1. trigonal AlNbTi4 (space group P3m1): a learned potential MLIP-relaxed energy of the most stable alternative polymorph from a structure search relative to the MLIP-relaxed crystal -55 meV atom⁻¹